Simulation summary

1. Si dangling bond backed by two O and one Si near the SiO2/Si(110) interface, 1.4 Å into the amorphous SiO2 from interface 1, total charge 0, reaction: Si-H + NH3 → Si-NH2 + H2: RPBE (remark: one path at one site in one model; an end point may not be fully relaxed; more than one step, with one saddle converged; not checked against measurements) energy of the transition state relative to the neutral passivated site alone and NH3 in the gas 2.50 eV